Calculated properties

r2SCAN+rVV10 predicts that YInHf2O7 (space group Imma) has an E_f of -3.3 eV/atom.
DFT-HSE06 predicts that Co2PdSe4 (space group P1) (P1 order) (remark: doubtful: it includes the strain energy of another functional's geometry) has an E_f of -0.3 eV/atom.
OFR2 gives HgPbSe2 (space group C2/m) (remark: doubtful: it includes the strain energy of another functional's geometry) an E_f of -0.4 eV/atom.
MACE-MPA-0 (machine-learned potential) gives Al4Ni2RuMn (space group P4/mmm) an E_f of -0.6 eV/atom.
DFT-PBEsol gives HfTi2C (space group P6_3/mmc) an E_f of -0.5 eV/atom.
DFT-r2SCAN gives Cu2ZnGeS4 (CZGS) (space group P-42m) an E_f of -0.6 eV/atom.
RPA@r2SCAN gives L12 Rh3Ta an E_f of -0.6 eV/atom.
r2SCAN+rVV10 predicts that ScVO3 (space group P6_3/mmc) (remark: doubtful: it includes the strain energy of another functional's geometry) has an E_f of -3.1 eV/atom.
DFT-r2SCAN gives Lu4Sb2BiAs (space group R3m) (R3m order with 30% unlike pairs) an E_f of -1.2 eV/atom.
rev-vdW-DF2 gives InLa3Te6 (space group R3m) an E_f of -1.1 eV/atom.
PET-OMat-S (machine-learned potential) predicts that RhCu3Nb4 (space group Pmmm) has an E_f of 0.0 eV/atom.
revTPSS gives ordered Mg0.25Cd0.75S (space group P2_1/m) (remark: doubtful: it includes the strain energy of another functional's geometry) an E_f of -0.8 eV/atom.
DFT-HSE06 predicts that Ag3CuSe2 (space group R-3m) (remark: doubtful: it includes the strain energy of another functional's geometry) has an E_f of -0.1 eV/atom.
optPBE-vdW predicts that Ni2Rh3 (space group R-3m) has an E_f of 0.1 eV/atom.
AM05 gives MgLa2CoAu (space group P4/mmm) an E_f of -0.2 eV/atom.
DFT-HSE06 gives Al8Cu4Lu (space group I4/mmm) (remark: doubtful: it includes the strain energy of another functional's geometry) an E_f of -0.3 eV/atom.
PET-OMAD-S (machine-learned potential) predicts that Zn4Sn3SiAs8 (space group C2) has an E_f of -0.1 eV/atom.
DFT-r2SCAN predicts that Zr2SeS (space group Ama2) (remark: doubtful: it includes the strain energy of another functional's geometry) has an E_f of -1.5 eV/atom.
DFT-r2SCAN predicts that ZnMgLi2N2 (space group R3m) has an E_f of -0.6 eV/atom.
TM gives C18H12Cl4 (space group P-1) (remark: doubtful: it includes the strain energy of another functional's geometry) an E_f of -0.1 eV/atom.
DFT-r2SCAN predicts that Rb2CsYF6 (space group Fm-3m) has an E_f of -3.5 eV/atom.
DFT-r2SCAN gives ZrCs2ClBr5 (space group I4mm) an E_f of -2.1 eV/atom.
PET-MAD-S 1.6 (machine-learned potential) predicts that AlIn5Sb6 (space group C222) has an E_f of -0.2 eV/atom.
PET-OMat-S (machine-learned potential) predicts that AlGa3N4 (space group Pmm2) has an E_f of -0.7 eV/atom.
DFT (LDA) gives AgH4C2N3Te2 (space group P2_1/c) (remark: doubtful: it includes the strain energy of another functional's geometry) an E_f of -0.1 eV/atom.
DFT (LDA) gives BiSnCa2O6 (space group R3) (remark: doubtful: it includes the strain energy of another functional's geometry) an E_f of -2.3 eV/atom.
MACE-MPA-0 (machine-learned potential) predicts that CrNbCN (space group C2/m) has an E_f of -0.5 eV/atom.
PET-OMat-S (machine-learned potential) gives Cr2TaMoC4 (space group Cm) an E_f of -0.1 eV/atom.
DFT-r2SCAN gives WCrPt6 (space group Pmm2) an E_f of -0.3 eV/atom.
DFT-HSE06 gives V2CSb (space group P6_3/mmc) an E_f of -0.4 eV/atom.
DFT-r2SCAN gives Zn2Cd3S3Se2 (space group R3m) an E_f of -0.8 eV/atom.
optPBE-vdW gives Mn2ZrP2 (space group I4/mmm) an E_f of -0.8 eV/atom.